DFT results

Q: What does r2SCAN+rVV10 give for a freestanding ZrO2 membrane with (111) faces and 10 cation layers, derived from the polar oIII polymorph (Pca2_1) (polar axis c, with 1 × (OH⁻ added on the positive face and H⁺ added on the negative face) per 46 Å² cell) (remark: not checked against measurements)?
A: The surface stress fxx (x along the 7.17 Å cell edge, tensile > 0) is 5.18 N/m, the surface stress component perpendicular to the 7.17 Å axis (positive in tension) is 2.76 N/m and the shear surface stress along the 7.17 Å cell edge (absolute value) is 0.13 N/m.